Simulation summary

r2SCAN meta-GGA predicts that a KPt3Ga2(11-21) slab (P6/mmm, #191) has a workfunction of 3.87 eV. r2SCAN meta-GGA gives a Ta2Co3Ga(10-12) slab (P63/mmc, #194) a workfunction of 3.96 eV. r2SCAN+rVV10 predicts that an Os2VGe(3 3 1) slab (Fm-3m, #225) has a workfunction of 4.54 eV. r2SCAN meta-GGA predicts that the (001) surface of LaScGe (I4/mmm) has a workfunction of 2.28 eV. r2SCAN meta-GGA predicts that a Fe2Al(10-11) slab (P-3m1, #164) has a workfunction of 4.05 eV. r2SCAN meta-GGA gives the (110) surface of Mn5As4 (Cmc21) a workfunction of 4.80 eV. r2SCAN meta-GGA predicts that a TiV2C2(01-18) slab (R-3m, #166) has a workfunction of 3.94 eV. r2SCAN meta-GGA predicts that a Sm5NiBi2(1 0 0) slab (I4/mcm, #140) has a workfunction of 3.54 eV. r2SCAN+rVV10 predicts that a C40 tungsten silicide(10-12) slab has a workfunction of 4.83 eV. Measurements on WSi2 (I4/mmm) find a work function of 4.62 eV. r2SCAN meta-GGA predicts that a Ti2Al5Ge(1 1 3) slab (P-4m2, #115) has a workfunction of 4.15 eV. r2SCAN meta-GGA predicts that a Ti2W(01-12) slab (P-3m1, #164) has a workfunction of 3.88 eV. r2SCAN meta-GGA gives the (001) surface of Na2LiPd2 (I4/mmm) a workfunction of 2.68 eV.